Computed values

compound & symmetry & system & functional & remark & result \\
\hline
tetragonal As4 Ge2 Mg1 Zn1 & I-4, No. 82 & - & HSE06 & - & theoretical electronic band gap 1.22 eV \\
orthorhombic lanthanum gallium telluride La3GaTe6 & Cmc21, No. 36 & - & perturbation theory (r2SCAN) & - & optical dielectric constant (AMSET input) 8.5 \\
cubic Ca3Sb2 (calcium antimonide) & Ia-3, No. 206 & - & HSE06 & - & theoretical minimum vertical gap between the valence and conduction bands 2.21 eV; theoretical fundamental gap including spin–orbit effects 2.07 eV; density ρ 3.07 g/cc; energy above the convex hull of competing phases 56 meV per atom \\
monoclinic rubidium silver telluride RbAg2Te2 & P21/m, No. 11 & - & r2SCAN+rVV10 & - & theoretical electronic band gap 0.00 eV \\
Y4As3 & R-3m & - & anisotropic Eliashberg theory in r2SCAN & - & anisotropic Eliashberg Tc with the r2SCAN functional (incl. SOC correction, if any) 0.0 K \\
orthorhombic magnesium zinc sulfide MgZnS2 & Pna21, No. 33 & temperature: 600, bands: hse06, carriers: holes, doping: 19 & AMSET without the carriers' screening of phonons (r2SCAN's bands fitted to HSE06's, with spin-orbit coupling) & - & hole mobility at 600 K (AMSET) 3 cm2/V·s; AMSET hole mobility along the second-best axis at 600 K 4 cm2/V·s; POP share of the total hole scattering rate at 600 K (pure crystal) 93 %; 1/τ_POP (holes, pure crystal, 600 K) 289.9 per ps; μh (p = 10¹⁹ cm⁻³, 600 K, AMSET) 3 cm2/V·s; AMSET electrical conductivity at 600 K for a hole concentration of 10¹⁹ cm⁻³ 5 S/cm \\
Ga3O3(AsO4) & R3m & temperature: 300 & Boltzmann equation in PET-MAD, on a structure that the potential relaxed and DFT didn't & - & average κL at 300 K (MLIP, BTE) 4.30 W/(m·K); largest eigenvalue of the κl tensor at 300 K (MLIP + BTE) 4.59 W/(m·K); LTC in the most thermally resistive direction at 300 K from the phonon Boltzmann equation with MLIP force constants 4.16 W/(m·K); ratio of largest to smallest principal lattice thermal conductivity at 300 K from the phonon Boltzmann equation with a machine-learnt potential 1.10; average lattice thermal conductivity without isotope scattering at 300 K from the Boltzmann transport equation with a machine-learned interatomic potential 4.31 W/(m·K); mean ratio of phonon linewidth to phonon frequency at 300 K from the Boltzmann equation with MLIP force constants 4.46 % \\
rhombohedral Ni-Cu compound Ni3Cu5 & R-3m, No. 166 & - & r2SCAN & - & volume 11.1 A^3/atom \\
O-phase Ti2NbAl(110) slab & - & - & r2SCAN & - & E_vac − EF 4.02 eV \\
double perovskite Ba2NiMoO6(110) slab & - & - & r2SCAN+U & - & surface energy 1.02 J m-2 \\
rhombohedral Ge2 Se3 & R-3m, No. 166 & reaction: release_Se & the RPA on a reaction (on r2SCAN's orbitals, with some energies from vdW-DF-cx) & from its rivals & RPA energy of the decomposition reaction yielding solid selenium -0.09 eV per Se atom \\
monoclinic silver zinc gallium sulfide AgZnGaS3(201) slab & P21, No. 4 & - & r2SCAN+rVV10 & perhaps lowered by a distortion & surface energy 0.53 J m-2 \\